## Hf(NEt2)4 adsorbed on dried amorphous SiO2, with strained, exposed Si and 1.4 free OH per nm², 0.34 intact molecules per nm²
r²SCAN+rVV10 in VASP results
remark: this method missed its lab check; one small patch, and a learned potential made the glass; the surface is metastable, as it has a lower form; at best metastable, as a reacted form is lower in r2SCAN+rVV10
adsorption energy, negative when adsorption is favourable: -1.68 eV